DFT results

Calculations on a (11-20)-oriented surface of YbZn2As2 [#164] (6.2 Å thick film) with DFT-HSE06 yield an electron affinity of 3.47 eV.

Calculations on a (110) film of CsSnS3 (about 7 Å thick) with HISS yield an electron affinity of 2.60 eV.

Calculations on a (001)-oriented surface of CsTlF2 [#12] (10.8 Å thick film) with DFT-r2SCAN yield an electron affinity of 1.56 eV.

With MS0, we obtain for the (001) surface of Cu4ZrS4 [I-42m] (5.3 Å film) an electron affinity of 3.77 eV.

Calculations on a (100)-oriented surface of Cs2PbBrI3 [#71] (8.8 Å thick film) with MS0 yield an electron affinity of 3.08 eV.

Calculations on a (010) film of Mg5CdS6 (about 11 Å thick ({110} on the underlying cubic axes)) with HSE12s yield an electron affinity of 3.16 eV.

With DFT-PBEsol, we obtain for a (001)-oriented surface of LaTaO4 (lanthanum orthotantalate) [#88] (5.7 Å thick film) an electron affinity of 2.39 eV.

With r2SCAN+rVV10, we obtain for the (100) surface of CdNiF4 [Cmmm] (10.4 Å film) an electron affinity of 5.73 eV.

With HISS+SOC, we obtain for a (100)-oriented surface of Cs2CuAuBr6 [#139] (7.5 Å thick film) an electron affinity of 4.78 eV.

Calculations on a two-dimensional structure of Na2PdCl6 (disodium hexachloropalladate) [#148] (number of layers: 3) with TASK yield an electron affinity of 6.08 eV.

With SG4, we obtain for a (100)-oriented surface of ordered AgTe0.5S0.5 [#36] (11.1 Å thick film) an electron affinity of 4.35 eV.

Calculations on a slab cut parallel to the (010) plane of RbAg2Cl3 (≈8-Å-thick layer with the outermost Ag substituted by Na, indices in the ordered crystal's lattice basis) with DFT-r2SCAN yield an electron affinity of 2.08 eV.

With DFT-PBEsol, we obtain for a slab cut parallel to the (110) plane of Yb2Si2O7 (ytterbium pyrosilicate) (ca. 11 Å thick, outermost oxygen exchanged for selenium) (remark: 4f levels left out) an electron affinity of 3.26 eV.

Calculations on a (11-20)-oriented surface of CaPuO4 [#166] (3.8 Å thick film) with DFT-r2SCAN yield an electron affinity of 3.94 eV.

With DFT-HSE06, we obtain for a (010)-oriented surface of CsGaCl3 [#2] (19.9 Å thick film) an electron affinity of 1.54 eV.

With DFT-PBEsol, we obtain for a (001)-oriented surface of CsO4Br [#141] (18.5 Å thick film) an electron affinity of 3.97 eV.

Calculations on a sheet of Hf2SSe3 with DFT-PBEsol yield an electron affinity of 5.05 eV.

Calculations on a two-dimensional structure of NiBi2F8 with DFT-r2SCAN yield an electron affinity of 5.04 eV.

With r2SCAN+rVV10, we obtain for a (100)-oriented surface of ordered PbS0.25Se0.75 [#11] (8.6 Å thick film) an electron affinity of 3.34 eV.

Calculations on the (010) surface of Bi2AsS2 [C2/m] (4.0 Å film) with DFT-PBEsol yield an electron affinity of 4.04 eV.

Calculations on a two-dimensional structure of Bi2Se2Te [#160] (number of layers: 2) with HLE17 (remark: doubtful) yield an electron affinity of 5.39 eV.

Calculations on the (10-10) surface of BaZrNb2O8 [P-3m1] (5.1 Å film) with DFT-PBEsol yield an electron affinity of 4.98 eV.

Calculations on a (001)-oriented surface of Ca2NH (dicalcium nitride hydride) [#227] (12.5 Å thick film) with HSE12s yield an electron affinity of 1.26 eV.

With DFT-HSE06, we obtain for a neutral C vacancy in a sheet of NiCuC4N4 (20-atom cell) an electron affinity of 5.63 eV.